Simulation summary

We ran TM on monoclinic TaWSi$_{4}$ [C2/m] and found that its D(E) averaged from about 0.4 eV below to about 0.4 eV above E$_{F}$ is 0.244 states/eV per atom.

When monoclinic Sn$_{2}$GeS$_{2}$Se$_{4}$ [C2/m] is calculated with r2SCAN+D3(BJ) (remark: doubtful), the effective mass of electrons is 0.26 m_e.

When neutral antisite Zn on the Hg sublattice (site 2 of 3) in rhombohedral CdHg$_{3}$Zn$_{3}$Te$_{7}$ [R3m] (42 atoms per supercell, pure elements as reference) is calculated with SevenNet-0+D3(BJ) (machine-learned potential), the formation enthalpy is -0.61 eV.

We ran HISS on a Bi substitutional on Se in rhombohedral CuGePSe [R3m] (1-in-13 replacement) and found that its D(E) averaged from about 0.4 eV below to about 0.4 eV above E$_{F}$ is 0.151 states/eV per atom.

When rhombohedral CaSn$_{2}$P$_{2}$ [R$\bar{3}$m] is calculated with rev-vdW-DF2, the volume is 24.7 Å3/atom.

We ran GGA-PBEsol on a neutral O interstitial in MgNi4O8 [R-3m] (26-atom cell, from the pure elements) and found that its formation enthalpy is 1.22 eV.

When a neutral Ag interstitial in PdAg8 [I4/mmm] (27-atom cell) is calculated with GGA-PBEsol (remark: doubtful), the D(E) averaged from about 0.4 eV below to about 0.4 eV above E$_{F}$ is 0.223 states/eV per atom.

When neutral antisite Cl on the Li sublattice in orthorhombic ordered Rb$_{0.5}$Li$_{0.5}$Cl [Cmcm] (48-atom simulation cell) is calculated with GW (G0W0@r2SCAN) (remark: doubtful), the theoretical largest spacing between adjacent energy levels near the Fermi level is 5.437 eV.

We ran GGA-PBEsol on monoclinic Ca$_{5}$LaN$_{4}$ [C2/m] and found that its Debye temperature from elastic constants is 401.4 K.

When a P substitutional on S (next to 1 Cu and 3 Rh) in rhombohedral Rh$_{3}$Cu$_{3}$S$_{8}$ [R$\bar{3}$m] (12.5% P doping) is calculated with r²SCAN, the unit cell dimension a is 6.945 Å, the lattice parameter c is 16.84 Å, the ⟨d⟩ from the doped site to its 4 NNs is 2.319 Å and the volumetric strain based on volume per atom is -0.173 %.

We ran r²SCAN on orthorhombic Sr$_{3}$Cu$_{2}$O$_{5}$ [Immm] and found that its unit cell dimension a is 3.485 Å, its b lattice parameter is 3.920 Å, its lattice parameter c is 20.41 Å, its crystal density is 5.598 g/cm³, its avg. NN distance r$_{NN}$ is 2.130 Å and its shortest interatomic distance is 1.945 Å.

We ran optB88-vdW on monoclinic YSc$_{2}$Al$_{3}$N$_{6}$ [P2/m] (remark: doubtful: it includes the strain energy of another functional's geometry) and found that its YSc$_{5}$N$_{6}$–YAl$_{5}$N$_{6}$ mixing energy (P2/m endmembers as reference) is 143.2 meV per atom.